sulfur substituted for nickel at the (101) twin boundary in MnP-structured NiSi, 1.01 nm² per solute atom / PBEsol (remark: not checked against measurements; the solute relaxes over 1 Å off that site) / E_seg at the most stable segregation site, relative to a substitutional site in bulk NiSi (negative if bound) -1.70 eV
Si substituting for Ni at the coincidence interface of Pnma NiSi(010) with two sheets of graphene, substituting for Ni 1.0 Å from the interface plane, one antisite atom per 1.13 nm², matched at 4:21 surface cells, rotated by 12.6°, graphene strained by 2.4% and 1% / r2SCAN+rVV10 (remark: not checked against measurements; an idealized interface, with no sites tried inside the graphene; the antisite atom relaxes over 1 Å off that site) / bulk-to-segregation-site energy difference for the solute, substitutional in bulk NiSi as reference (negative = exothermic segregation) -1.95 eV